Computed values

When an ordered monolayer of the amine C4H11N (R-NH2 → RNH2*, R = butyl) on clean θ-TaN(0001) (Ta-terminated) (5.38 molecules per nm², 2 per cell) is calculated with optB88-vdW on rev-vdW-DF2 geometries (remark: not checked against measurements; noisy by about 0.05 eV), the work function of the surface without the monolayer is 5.26 eV. We ran BEEF-vdW on rev-vdW-DF2 geometries on an ordered monolayer of the phosphonic acid C11H25O3P (R-PO(OH)2 → RPO3H* + ½ H2, R = undecyl) on (111) face of bare iridium (4.49 molecules per nm², 2 per cell) (remark: not checked against measurements) and found that its work function of the surface without the monolayer is 5.72 eV. We ran optB88-vdW on rev-vdW-DF2 geometries on an ordered monolayer of the phosphonic acid C12H24F3O3P (R-PO(OH)2 → RPO3H* + ½ H2, R = 12,12,12-trifluorododecyl) on (111) face of bare aluminum (3.63 molecules per nm², 1 per cell) (remark: not checked against measurements; noisy by about 0.05 eV) and found that its work function of the surface without the monolayer is 4.23 eV.